Computed values

ordered Sr0.8Ca0.2Te [I4/mmm, #139], neutral Te vacancy defect (next to 6 Sr), calculated in a cell of 30 atoms by r²SCAN → net μ_spin per cell 0.000 μB, largest local magnetic moment (spin contribution) 0.000 μB
Y3Ni2Si2 [Immm, #71], (100) facet, t_film = 8.0 Å by GGA-PBEsol → specific surface energy 1.65 J m-2
In5Te2SeS2 [R-3m, #166], (11-20) facet, t_film = 8.3 Å by r2SCAN+SOC → density of states N(E) averaged over approximately EF ± 0.2 eV 0.338 states/eV per atom
Mo2SSe2Te [Cm], sheet, 2 layers by rVV10 (remark: doubtful) → ionisation energy 5.28 eV
InAl5As6 [P-4m2, #115], Ge replacing Al (site 2 of 3), 10% Ge doping by r²SCAN → unit-cell parameter a 4.084 angstrom, c 17.24 angstrom, average distance from the dopant site to its 4 nearest neighbors 2.542 angstrom, volumetric strain based on volume per atom 1.039 %
ZnSiO3 (zinc metasilicate) [Pnma, #62] by SevenNet-0 (machine-learned potential) → bulk modulus B 225 GPa [measured: ZnSiO3 (high-pressure P21/c clinopyroxene): bulk modulus 68 GPa (K0 of high-pressure phase)]
CdHg6SeTe6 [Imm2, #44], Ga replacing Hg (site 1 of 3), 1/12 substitution by r²SCAN (remark: doubtful) → ΔE_sub 0.08 eV
SrGeV2O8 [P-3, #147], neutral O vacancy defect (1-fold site), calculated in a cell of 36 atoms by r²SCAN → net μ_spin per cell 2 μB
Zr5Si3N [P63/mcm], Ge substituting for Si, 1 in 12 by GGA-PBEsol → density of states N(E) averaged over approximately EF ± 0.4 eV 0.441 states/eV per atom
BaCaMgAu2 [I-4m2, #119], Ag replacing Mg, 1/5 substitution by r2SCAN+SOC → density of states N(E) averaged over approximately EF ± 0.4 eV 0.554 states/eV per atom
Zn4SSe2Te [Amm2, #38] by GW (G0W0@PBEsol) → computed band gap 1.45 eV
TaSnS3Se [P3m1, #156] by HISS → density of states N(E) averaged over approximately EF ± 0.4 eV 0.228 states/eV per atom
K2NiO2 [I4/mmm, #139], (110) facet, t_film = 5.5 Å by HISS → largest local magnetic moment (spin contribution) 1.518 μB
high-pressure Ama2 lithium borohydride, Zn replacing B, 1/8 substitution by GGA-PBEsol → average distance from the dopant site to its 4 nearest neighbors 1.619 angstrom
Sr5AgZn4 [P4/mmm, #123], (101) facet, t_film = 3.7 Å by GGA-PBEsol → density of states N(E) averaged over approximately EF ± 0.2 eV 1.018 states/eV per atom
Mg3Ir2Ag, (110) surface slab, thickness ≈ 11 Å, indices referred to the ordered cell, Pd substituted for the outermost Ag by HISS → density of states N(E) averaged over approximately EF ± 0.2 eV 0.242 states/eV per atom